Computed values

Calculations on thermal ALD of NiAl on Al/Ni-terminated NiAl(110) from Ni(dmap)2, then AlH3(N(CH3)3) (doses: 10 Pa for 2 s then 100 Pa for 10 s, with 5 s purges, dmap: 1-dimethylamino-2-propoxide) with a mean-field microkinetic model on RPBE//rev-vdW-DF2 (worse than guessing on published processes) (remark: this model missed its lab check; growth from the precursor alone may be false; the model has no sink for the precursor's carbon, so any that stays limits growth; the cycles deposit an excess of the co-reactant's metal; the co-reactant alone keeps depositing its own metal) yield a net Al gain per ALD cycle at a substrate temperature of 400 °C of 1.1e+07 atoms/nm² and a net Ni gain per ALD cycle at a substrate temperature of 400 °C of 0.00 atoms/nm².